When Ga₃Al₃P₄As₂ (P3m1) is calculated with DFT-PBEsol, the formation energy is -0.44 eV per atom.

When Li₃AuSe₂ (R3̄c) is calculated with PBEsol+D3(BJ), the formation energy is -0.89 eV per atom.

When InGaSe₂ (P1̄) is calculated with DFT-r2SCAN, the formation energy is -0.58 eV per atom.

When TiPtAg (P4/nmm) is calculated with DFT-PBEsol, the formation energy is -0.54 eV per atom.

We ran DFT-PBEsol on AgMg₂GaSe₄ (I4̄2m) and found that its formation energy is -0.81 eV per atom.

We ran DFT (LDA) on CsCl-type VRu and found that its formation energy is -0.19 eV per atom.

We ran RPA@r2SCAN on AgBO₂ (C2/c) and found that its formation energy is -1.63 eV per atom.

We ran vdW-DF3-opt1 on Hf₂S₃Se (Pm) and found that its formation energy is -1.66 eV per atom.

We ran DFT-r2SCAN on PbZn₃Te₂Se₂ (Cmm2) and found that its formation energy is -0.55 eV per atom.

When Zr2As (P-62m) is calculated with LAK, the formation energy is -0.91 eV per atom.

We ran r2SCAN+SOC on Ga2Al2AsSb3 (P3m1) and found that its formation energy is -0.26 eV per atom.

We ran PET-MAD-S 1.6 (machine-learned potential) on Ba₂SrSc (P4mm) and found that its formation energy is 0.26 eV per atom.

We ran PET-OMAD-S (machine-learned potential) on TaNb₃P₂N₂ (Cm) and found that its formation energy is -0.96 eV per atom.

When MgSnO3 (Cmcm) is calculated with MACE-MPA-0 (machine-learned potential), the formation energy is -2.09 eV per atom.

We ran RPA@r2SCAN on Na₃PO₄ (I4̄2m) and found that its formation energy is -2.37 eV per atom. In the lab, Na3PO4 (tetragonal, P-421c) shows a formation enthalpy of -1917 kJ/mol (298 K).

We ran DFT-r2SCAN on NaAlSnTe₄ (I4̄) and found that its formation energy is -0.55 eV per atom.

When Cs2O (P42/mnm) is calculated with DFT-PBEsol, the formation energy is -1.00 eV per atom. As measured, Cs2O (anti-CdCl2 type, R-3m) has a formation enthalpy of -346 kJ/mol.

We ran DFT-r2SCAN on YLuHgO₂ (I4mm) and found that its formation energy is -2.73 eV per atom.

We ran DFT-r2SCAN on MnFe₂Al (Fm3̄m) (remark: not the ground state) and found that its formation energy is -0.03 eV per atom.

When Nb2TiC3 (Immm) is calculated with DFT-HSE06, the formation energy is -0.84 eV per atom.

We ran DFT-HSE06 on Sn₂Ge₃Se₂Te₃ (R3m) (remark: doubtful: it includes the strain energy of another functional's geometry) and found that its formation energy is -0.17 eV per atom.

We ran optB88-vdW on TaNbCo₆Al₄ (I4/mmm) and found that its formation energy is -0.49 eV per atom.

We ran PET-MAD-S 1.6 (machine-learned potential) on KPH2 (Imm2) and found that its formation energy is -0.34 eV per atom.

We ran DFT-r2SCAN on Al₃B₂P₅ (Imm2) and found that its formation energy is -0.44 eV per atom.